Calculated properties

According to r2SCAN, KNaGdNbO5 (space group P4/nmm) has a V/N of 14.6 Å^3/atom.

According to r2SCAN, BaMg(CO3)2 (space group R-3c) has a mass per unit volume of 3.83 g/cm^3, an energy above the convex hull of competing phases of 1 meV/atom and a cohesive energy Ec of 5.93 eV atom⁻¹. Experimentally, BaMg(CO3)2 (norsethite, R32) has a density of 3.838 g/cm³ (powder, X-ray density).

At the r2SCAN level, the (010) facet of BaMg40Zn7N32 (space group Imm2) shows an IP of 3.33 eV.

At the HSE06, as a correction to r2SCAN+rVV10 level, the (010) facet of ZnWO4 (space group P2/c) shows an IP_HSE06 of 8.14 eV and a hybrid-functional (HSE06) electron affinity at the most stable facet of 3.61 eV.

At the r2SCAN+rVV10 level, anti-bixbyite Mg3P2 shows a shear modulus of elasticity of 35 GPa and a Young's modulus E of 89 GPa.

At the r2SCAN level, Cu3Te2 (space group P4mm) (remark: −0.61 eV on another face) shows a CO adsorption energy (r2SCAN) of -0.81 eV.

At the r2SCAN level, the (105) facet of HfBe8Sn7As16 (space group I-4) shows a surface energy γ of 0.89 J m-2.

At the r2SCAN level, Ta4Fe4Si7 (space group I4/mmm) shows a site magnetic moment (max.) of 1.58 μB, a net magnetization of 0.00 T, a magnitude of the spin polarisation of the Fermi-level density of states of 0.00 % and an energy change from FM to the most stable non-FM ordering of -25 meV per magnetic atom.